Computed values

Compound & Symmetry & System & Functional & Computed lowest direct bandgap [eV] \\
\hline
Al2B3N5 & I-4m2 & at 5 GPa & vdW-DF-C09 & 3.287 \\